Calculated properties

Crystal; Symmetry; Case; Method; Remark; Result
gallium monophosphide (GaP); No. 216; interstitial Ni at the Ga core of the Lomer edge dislocation, Burgers vector 1/2⟨110⟩, line along ⟨110⟩, glide plane (001), core structure: 5/7 ring, one defect per 15.4 Å of line; r2SCAN; the crystal between the cell's cores is strongly sheared; "distance from Ni to its nearest atom (in the bulk, charge 0) 2.26 Å; Löwdin charge of Ni (in the bulk, charge 0) 0.52 e; relaxation volume (in the bulk, charge 0) 6.0 Å³"
hafnium(IV) silicate (HfSiO4); No. 141; Y_Hf-V_O, in its lowest form at each charge; r2SCAN; not checked against measurements; "relaxation volume (charge -1, Fermi level at the valence band top) 4.8 Å³; relaxation volume (charge -1, Fermi level at the conduction band bottom) 0.8 Å³; slope of the formation energy with tensile biaxial strain in the (001) plane (charge -1, Fermi level at the valence band top) -97 meV/%; slope of the formation energy with tensile strain under uniaxial stress along [100] (charge -1, Fermi level at the valence band top, minimum over orientations) -64 meV/%; slope of the formation energy with tensile strain under uniaxial stress along [100] (charge -1, Fermi level at the valence band top, maximum over orientations) -28 meV/%"
bare rutile SnO2(110); -; ordered monolayer of the sulfonic acid C12H26O3S (R-SO3H → RSO3* + H*, R = dodecyl, H* on a surface anion), 4.66 molecules per nm², 2 per cell; optB88-vdW on rev-vdW-DF2 geometries; "this kind of calculation missed its lab check; sensitive to the slab's thickness; such changes were mostly too negative; not every molecule is bonded to the surface"; change in work function on coating (the step in the vacuum level, with no band bending) -1.25 eV
monoclinic hafnium(IV) oxide; No. 14; F_O-Si_Hf, charge 0, spin 1/2, on the O site with 3 Hf at a mean 2.08 Å, about C1 symmetry, nucleus: F with 2 Hf at 2.07 to 2.19 Å, part of the defect, 2.54 Å from the atom with the most spin; HSE06; in a test radical the isotropic part was over 25% off the all-electron value; "isotropic ¹⁹F hyperfine coupling a 340 MHz; axial ¹⁹F hyperfine coupling b (A∥ = a + 2b) 35.5 MHz"
Si3H8/C54-TiSi2(111) (Si termination, F precoverage 15.4 nm⁻²); -; 1.36 nm² cell; rev-vdW-DF2; "this method missed its lab check on clean surfaces; the surface itself rearranges; the layer rearranges into a lower form than its reference; an adsorbed state may be short-lived; it may split as it lands; the layer has a lower arrangement that the search missed; may include a further rebuilding of the surface"; adsorption energy (negative if bound) -0.32 eV
α-cristobalite SiO2(101) surface with 4.9 single silanol groups per nm²; -; band of the O-H stretch of hydrogen-bonded OH bonded to Hf and Si (one mode per cell) at the reacting site before the step O-HfI3* + NH3 → O-HfI2(NH2)* + HI (earlier: HfI4 binds at O-H and loses I as HI), 1.6 nm² cell; PBEsol; -; mean length of the stretching bonds 1.002 Å
hydrogen interstitial close to the amorphous La2O3/amorphous SiO2 interface; -; 1.6 Å into the amorphous La2O3 from interface 2, bonded to 1 La + 1 O at charge +1, bonded to 3 La at charge -1; r2SCAN; "one site in one model; the H stays a proton, with its electrons on the stack's own atoms; the same calculation in HSE06 missed its lab check"; effective correlation energy U (charge 0) -2.62 eV
ordered Hf0.5Zr0.5O2; No. 7; C_O-Y_Hf, polar orthorhombic phase, Hf and Zr in alternate (001) planes, charge +1, on the O site with 2 Zr at 2.04 to 2.16 Å and 1 Hf at 2.13 Å, atom: Y with 7 O at 2.15 to 3.00 Å, part of the defect; PBEsol ΔSCF on r2SCAN geometries; such values missed their lab check, which had only other elements; core-level Y 3d binding-energy shift (relative to Y on Hf's site at charge -1) 0.54 eV
interstitial Sb in amorphous Ti38B25N37; -; relaxed from the largest voids, mean over sites; RPBE on r2SCAN geometries; "the same calculation in r2SCAN missed its lab check; a learned potential made the glass; some hops don't start from their lowest state; single hops understate the barrier to diffusion"; "barrier of the easiest single hop 1.45 eV; solution energy at the easiest hop's saddle (against bulk Sb) 3.71 eV"
non-crystalline In–Ga–Zn oxide with [In]:[Ga]:[Zn] = 1:3:6; -; "Ga atom (bonded to 4 O; 3.40 Å from the defect) at interstitial H (charge -1; as H on metal; nearest metals Zn at 1.6 Å, Zn at 1.7 Å, Zn at 2.9 Å, Zn at 3.1 Å and Zn at 3.2 Å)"; LAK on r2SCAN geometries; "such values missed their lab check; a learned potential made the glass; usually not the lowest form at this charge; includes a lasting rearrangement of the glass"; quadrupole coupling C_Q of ⁷¹Ga 15.9 MHz
gallium sesquioxide (Ga2O3); No. 12; β-gallia-type structure, axes b < c < a, β = 104°, in compression along [001], other stresses relaxed; r2SCAN; -; "transverse strain (along [010], at 0.8% compressive strain) 0.0 %; transverse strain (along [010], at 2% compressive strain) -0.1 %; transverse strain (along [010], at 4% compressive strain) -0.1 %; transverse strain (along [010], at 6% compressive strain) -0.2 %; transverse strain (along [010], at 8% compressive strain) -0.2 %; transverse strain (along [010], at 10% compressive strain) -0.3 %"
2H-WSe2; P63/mmc; Cl on Se's site, net spin 0 μB at charge +1 and 1 μB at charge 0; HSE06; -; "transition level above valence band (+1/0) 1.23 eV; transition level below conduction band (+1/0) 0.20 eV"
Th diffusion along the Σ11 (113)[1-10] symmetric tilt grain boundary in fcc Ir; -; -; PBEsol; the same calculation in r2SCAN missed its lab check; "migration barrier of the pair of substitutional Th and a vacancy on Ir sites (along [1-10]) 4.34 eV; migration barrier of the pair of substitutional Th and a vacancy on Ir sites (along [33-2]) 4.86 eV"
Si–H bond of SiH2(CH3)–H, a cluster model of hydrogen-rich SiC or SiCO, cleaved by HF2⁻ in water; -; 3 further explicit waters, etchant at 1 mol/L, associative path; PBE0-D3(BJ)/SMD//B3LYP-D4; "this method missed its lab check; in ωB97M-V/SMD it lies below a neighboring minimum, so is no barrier from that side"; Gibbs energy of the second transition state relative to the separated reactants (Si-H breaks and H transfer, 25 °C) 73.0 kJ/mol
reaction Ni(CH2CHCH2)(Cp)* → Ni(Cp)* + CH2CHCH2* on Ni-terminated δ-Ni2Si(100) (axes b < a < c) precovered with 4.8 I per nm²; -; 1.05 nm² cell; harmonic transition-state theory on rev-vdW-DF2; "this method missed its lab check on clean surfaces' barriers; a lower path may have been missed; DFT didn't follow the whole path; may be too fast, as any rise to the separated fragments isn't counted"; "log10 of the forward rate constant in s⁻¹ (200 °C) 0.0; log10 of the forward rate constant in s⁻¹ (300 °C) 2.1; log10 of the forward rate constant in s⁻¹ (400 °C) 3.6; log10 of the reaction probability per collision from the gas (300 °C, if the layer doesn't block it) -8.7"
Os–Tl pair (neutral atoms, isolated); -; lowest electronic state found, classical scattering by the repulsive part of the potential, by centre-of-mass energy; scalar-relativistic r2SCAN; not checked against measurements; "momentum-transfer cross section (at 100 eV) 5.94 Å²; momentum-transfer cross section (at 300 eV) 3.92 Å²; momentum-transfer cross section (at 1000 eV) 2.31 Å²; momentum-transfer cross section (at 3000 eV) 1.35 Å²"
polar orthorhombic (Pca21) Hf0.5Zr0.5O2 with Gd on 6.25% of the cation sites, Ti on 3.12% of the cation sites and compensating vacancies on 1.56% of the O sites; -; stress-free, one quasi-random Zr15Hf14Gd2TiO63 cell, single domain, axis 1 the long one and 3 along the polarization as counted from fluorite; LDA; not checked against measurements; "elastic constant C11 386 GPa; elastic constant C22 392 GPa; elastic constant C33 387 GPa; elastic constant C23 139 GPa; elastic constant C13 133 GPa; elastic constant C12 163 GPa"
unsupported monoclinic θ-Al2O3(-201) film (C2/m, 6 cation layers); -; indexed on a 11.8 × 2.9 × 5.6 Å cell, 2×1 cell, with 4 H2O taken up on each face per 41 Å² cell; r2SCAN+rVV10; not checked against measurements; "energy relative to the bulk α (corundum, R-3c) phase and free H2O at 0 K -97.1 meV per cation; energy of the crystal that it was cut from relative to the bulk α (corundum, R-3c) phase 76.9 meV per cation"
gaseous Fe(C4H6)(CO)2; -; name: (butadiene)dicarbonyliron; binary-encounter-Bethe (BEB) theory on G0W0 levels//ωB97X-D3(BJ); "not checked against measurements; a ground state's spin is unsure"; "electron-impact ionization rate coefficient (Maxwellian electrons, kT = 2 eV) 8.6e-16 m³/s; electron-impact ionization rate coefficient (Maxwellian electrons, kT = 3 eV) 5.2e-15 m³/s; electron-impact ionization rate coefficient (Maxwellian electrons, kT = 5 eV) 2.8e-14 m³/s; electron-impact ionization rate coefficient (Maxwellian electrons, kT = 10 eV) 1.4e-13 m³/s"
Rh(CH2CHCH2)(CO)2* ⟶ Rh(CH2CHCH2)(CO)* + CO* on Al/Rh-terminated RhAl(110) with a C2H5 areal density of 4.0 per nm²; -; 1.01 nm² cell; optB88-vdW//rev-vdW-DF2; "the same calculation in rev-vdW-DF2 missed its lab check on clean surfaces' barriers; the layer rearranges into a higher form than its reference, and a lower one may exist"; activation barrier from the adsorbed reactant 0.13 eV
gaseous TaCl5(NCMe); -; name: (acetonitrile)pentachlorotantalum; binary-encounter-Bethe (BEB) theory on G0W0 levels//ωB97X-D3(BJ); not checked against measurements; "total electron-impact ionization cross section at 100 eV 27.7 Å²; total electron-impact ionization cross section at 200 eV 21.4 Å²; total electron-impact ionization cross section at 500 eV 12.3 Å²; total electron-impact ionization cross section at 1000 eV 7.42 Å²"
GaEt3 adsorbed on bare AlN(10-10); -; coverage 1.08 per nm², intact; HSE06-D3//r2SCAN+rVV10; "not checked against measurements; at best metastable, as a reacted form is lower in r2SCAN+rVV10"; adsorption energy (negative if bound) -3.14 eV
gaseous GaMe2(OH2); -; name: aquadimethylgallium; G0W0@ωB97X-D3(BJ)//ωB97X-D3(BJ); not checked against measurements; "binding energy of occupied level 1 (counted from the highest, with levels of like energy grouped) 6.4 eV; binding energy of occupied level 2 (counted from the highest, with levels of like energy grouped) 9.2 eV; binding energy of occupied level 3 (counted from the highest, with levels of like energy grouped) 9.6 eV; binding energy of occupied level 4 (counted from the highest, with levels of like energy grouped) 11.9 eV; binding energy of occupied level 5 (counted from the highest, with levels of like energy grouped) 12.4 eV; binding energy of occupied level 6 (counted from the highest, with levels of like energy grouped) 13.4 eV"
diamond cubic Si; Fd-3m; interstitial F next to interstitial O, net spin 0 μB at charge +1 and 1 μB at charge 0; DD-r2SCAN; one charge is never the lowest (negative U); "transition level above valence band (+1/0) 0.99 eV; transition level below conduction band (+1/0) 0.16 eV"
dissociation of adsorbed SiH3Cl into adsorbed SiH3 and Cl on the Co-covered, Si-terminated CoSi2(111) surface (5.4 Co nm⁻²); -; 1.12 nm² cell; harmonic transition-state theory on r2SCAN+rVV10//rev-vdW-DF2; "the same calculation in rev-vdW-DF2 missed its lab check on clean surfaces' barriers; the barrier may be too low, as DFT didn't follow the whole path"; log10 of the reaction probability per collision from the gas (300 °C) 0.0
β-Si3N4(0001) with 6.0 NH2 and 6.0 NH per nm²; -; gain peak (mostly the bend of NH bonded to two B and Si) in the infrared difference spectrum (after less before, reacting groups only, field normal to the surface, 20 cm-1 line width) of the step N-H* + B2H6 → N-B2H5* + H2, 1.5 nm² cell; r2SCAN+rVV10; "such values missed their lab check in r2SCAN+rVV10; the product may have lower forms"; harmonic wavenumber 1366 cm-1
thermal ALD of TiAl on Al-terminated γ-TiAl(110) from Ti(CH3CH(CH3)O)4, then Al(CH3)2Cl, then H2; -; doses: 10 Pa for 2 s then 100 Pa for 10 s then 100 Pa for 10 s, with 5 s purges; a mean-field microkinetic model on rev-vdW-DF2 (worse than guessing on published processes); "this model missed its lab check; the model has no sink for the precursor's carbon, so any that stays limits growth; some by-products' volatility is assumed; saturation is unsure, as dense layers rebuild the surface; no growth of TiAl, with solid TiC favoured; that may be false, as this functional puts deposition too far uphill"; net Ti growth per cycle (200 °C) 0.00 atoms/nm²
C2H5* → CH3CH* + H* step on the (101) face of Al/Cu-terminated θ-CuAl2; -; -; optB88-vdW//rev-vdW-DF2; not checked against measurements; reaction energy (each species adsorbed separately) 0.59 eV
diamond-cubic germanium; -; Mo_Ge center, in its lowest form at each charge; r2SCAN; "the spin is unsure; one charge would lose its carrier to a band"; "transition level above valence band (0/-1) 0.54 eV; pressure coefficient of the transition level's height above the valence band (0/-1) -6 meV/GPa; pressure coefficient of the transition level's depth below the conduction band (0/-1) 53 meV/GPa"
clean MgO(100); -; F atom (bonded to 5 Mg of the surface) of the adsorbed product of the step WF6 → WF5* + F*, coverage 0.71 per nm²; PBEsol ΔSCF on r2SCAN+rVV10 geometries; "not checked against measurements; the product may have lower forms"; core-level F 1s binding-energy shift (relative to F bonded to W in gaseous WF6) -3.08 eV
amorphous In-Zn oxide (In:Zn = 2:1); -; O atom (neighbours Zn at 2.00 Å (which has 4 O), Zn at 2.02 Å (5 O), In at 2.11 Å (6 O), In at 2.19 Å (6 O)), defect-free, quenched sample 1, 1 eV broadening, energy scale calibrated to ZnO's measured peak; LAK with a full core hole on r2SCAN geometries; "such values missed their lab check; a learned potential made the glass"; "onset of the O K-edge absorption (where the cross-section reaches 0.25 Mb) 531.46 eV; centroid of the O K-edge absorption (over 528 to 548 eV) 538.44 eV; peak energy of the O K-edge absorption (1st of 3 peaks) 532.7 eV; peak energy of the O K-edge absorption (2nd of 3 peaks) 536.4 eV; peak energy of the O K-edge absorption (3rd of 3 peaks) 540.1 eV"
the gas-phase dissociation RuH(hfac)(CO)2⁺ → Ru(hfac)(CO)2 + H⁺; -; hfac: hexafluoroacetylacetonato; ωB97M-V//ωB97X-D3(BJ); not checked against measurements; dissociation energy at 0 K 7.31 eV